Calculated properties

Within r2SCAN, Sc4IrGa12 (space group Im-3m) is found to have a plasma frequency ω_p of 3.84 eV, an rms Fermi velocity ⟨v_F²⟩^(1/2) of 6.32 ×10⁵ m/s and a product of resistivity and mean free path of 22.3 ×10⁻¹⁶ Ω m².